Formula; System; Functional; Remark; Thermochemical threshold at 0 K [eV]
CoO + O⁺ + 2e⁻ channel in the electron ionization of gas-phase CoO₂; -; PBE0-D3(BJ)//ωB97X-D3(BJ); "not checked against measurements; a ground state's spin is unsure"; 17.33
the gas-phase ion-pair formation e⁻ + TiCl(NH2)3 → TiCl(NH2)2⁺ + NH2⁻ + e⁻; -; ωB97M-V//ωB97X-D3(BJ); not checked against measurements; 10.12
the gas-phase dissociative ionization e⁻ + AlMe2(CF3) → AlMe(CF3) + CH3⁺ + 2 e⁻; -; B2GP-PLYP-D3(BJ)//ωB97X-D3(BJ); not checked against measurements; 13.27
the gas-phase dissociative electron attachment e⁻ + PH(NH2) → P(NH2)⁻ + H; -; B2GP-PLYP-D3(BJ)//ωB97X-D3(BJ); "not checked against measurements; a structure keeps a stray imaginary mode"; 2.66
gas-phase dissociative electron attachment e⁻ + MoOCl(OEt) → MoCl(OEt) + O⁻; -; B2GP-PLYP-D3(BJ)//ωB97X-D3(BJ); not checked against measurements; 5.58
the gas-phase dissociative ionization e⁻ + SnHBr → SnH + Br⁺ + 2 e⁻; -; ωB97M-V//ωB97X-D3(BJ); not checked against measurements; 14.93
gas-phase ion-pair formation e⁻ + S(OH)(OiPr) → S(OH)⁻ + OiPr⁺ (rearranged) + e⁻; -; r²SCAN-D4//ωB97X-D3(BJ); not checked against measurements; 6.84
gas-phase dissociative ionization e⁻ + SH(OiPr) → SH⁺ + OiPr + 2 e⁻; -; B2GP-PLYP-D3(BJ)//ωB97X-D3(BJ); not checked against measurements; 12.84
Cl⁻ formation from gaseous RuClBr₃ by electron-induced ion-pair dissociation, leaving RuBr₃⁺; -; r²SCAN-D4//ωB97X-D3(BJ); "not checked against measurements; a ground state's spin is unsure"; 7.98
the gas-phase dissociative electron attachment e⁻ + SnMe3(dmae) → SnMe2(dmae) + CH3⁻; dmae: 2-dimethylaminoethoxo; r²SCAN-D4//ωB97X-D3(BJ); not checked against measurements; 2.58
gas-phase ion-pair formation e⁻ + PhOMe → OPh⁻ + CH3⁺ + e⁻; parent molecule: anisole; B2GP-PLYP-D3(BJ)//ωB97X-D3(BJ); not checked against measurements; 10.20
reaction AgBr(g) + e⁻ → Ag⁺(g) + Br⁻(g) + e⁻; -; CCSD(T)//ωB97X-D3(BJ); not checked against measurements; 7.05
the gas-phase ion-pair formation e⁻ + InMe2(NHtBu) → InMe2⁻ + NHtBu⁺ (rearranged) + e⁻; -; B2GP-PLYP-D3(BJ)//ωB97X-D3(BJ); not checked against measurements; 6.73
reaction NiO(g) + e⁻ → Ni⁺(g) + O⁻(g) + e⁻; -; B2GP-PLYP-D3(BJ)//ωB97X-D3(BJ); "not checked against measurements; the double hybrid and the other functionals disagree; spin-contaminated"; 8.94
H⁻ formation from gaseous C₂H₅ by electron-induced ion-pair dissociation, leaving C₂H₄⁺; parent molecule: ethyl radical; CCSD(T)//ωB97X-D3(BJ); not checked against measurements; 11.24
gas-phase dissociative electron attachment e⁻ + AuMe3(PMe3) → AuMe3⁻ + PMe3; -; B2GP-PLYP-D3(BJ)//ωB97X-D3(BJ); not checked against measurements; 0.76